Compound  Symmetry  System  Theory  Remark  Formation energy [eV/atom]
Tl₂ScAlF₈  I4/mmm, tetragonal  -  SCAN  doubtful: it includes the strain energy of another functional's geometry  -3.33
ordered Hf₁.₅Ti₀.₅N  Amm2, orthorhombic  -  GGA-PBEsol  -  -1.35
SnGeO4  Pmn21  -  MACE-MPA-0 (machine-learned potential)  -  -1.76
Cs3Bi2AsF18  P-3  -  PET-MAD-S 1.6 (machine-learned potential)  -  -2.51
Pb5S3Se2  R-3m  -  DFT-LDA  doubtful: it includes the strain energy of another functional's geometry  -0.54
ordered Si₀.₅Ge₁.₅N₂O  P1, triclinic  -  PBE+D3(BJ)  doubtful: it includes the strain energy of another functional's geometry  -0.80
CdI2-type platinum diselenide  -  two-dimensional (2D) nanosheet, 1L  rev-vdW-DF2  -  -0.27
MgY2NiAg  Cmmm  -  PET-OMat-S (machine-learned potential)  -  -0.37
ordered Al₀.₇₅In₀.₂₅P₀.₅As₀.₂₅Sb₀.₂₅  Pm, monoclinic  -  revTPSS  -  -0.29
Ru₃Ga  P6₃/mmc, hexagonal  -  GGA-PBE  -  0.06
PtMn  P4/mmm, tetragonal  -  DFT-LDA  not the ground state; doubtful: it includes the strain energy of another functional's geometry  0.03
Hf₂P₂S  P-3m1, trigonal  -  revPBE  doubtful: it includes the strain energy of another functional's geometry  -0.75
In2PSb  R3m  -  GGA-PBEsol  -  -0.09
Li2S3  Cmc21  -  GGA-PBEsol  -  -0.74
ordered Ga₀.₂₅Al₀.₇₅Sb₀.₂₅As₀.₇₅  Amm2, orthorhombic  -  r2SCAN+D3(BJ)  doubtful: it includes the strain energy of another functional's geometry  -0.44
In3AlSbP3  Pmm2  -  MACE-MPA-0 (machine-learned potential)  -  -0.25